## PdPtTe3 (space group P21/m)
r2SCAN+rVV10 results
modulus of elasticity in shear: 29 GPa
elastic modulus: 76 GPa

## Ni$_{6}$RuPt$_{5}$ (space group Pmmm)
DFT-r2SCAN results
mean atomic volume: 13.1 Å^3/atom